Calculated properties

Calculations on Ba2AgF7 (C2/m) with r2SCAN+rVV10 yield a density ρ of 5.24 g/cm³ and an E_coh of 4.42 eV atom⁻¹.

With r²SCAN, we obtain for Li2ZnB2 (R-3m) a formation energy per atom of -0.12 eV atom⁻¹.

Calculations on AuInCl4 (C2/c) with r2SCAN+rVV10 yield an ε_s of 5.8.

With r2SCAN+rVV10, we obtain for Na2MnSbCl (P4/nmm) a formation energy per atom of -1.12 eV atom⁻¹.

With r²SCAN, we obtain for Zr4RhCu (I422) a formation energy per atom of -0.36 eV atom⁻¹.

With r2SCAN+rVV10, we obtain for Cu3AsS4 (Pmn21) a density ρ of 4.58 g/cm³, a signed distance to the hull of all other phases (positive above) of 25 meV atom⁻¹ and an E_coh of 3.76 eV atom⁻¹. As measured, it has a density of 4.4 g/cm³ (enargite, X-ray cell).

Calculations on TiMo (Cmmm) with PBEsol yield an ω_log of 18.4 meV, a London penetration depth λ_L in the clean limit of 36 nm, a superconducting coherence length in the clean limit of 61 nm, a relative width of the superconducting gap distribution on the Fermi surface of 44 % and a product λ⟨ω²⟩ of EPC constant and mean square phonon frequency of 354 meV².

Calculations on Ti4O7 (C2/m) with r2SCAN+rVV10, from the optical spectrum yield an ω_p,intra of 2.19 eV.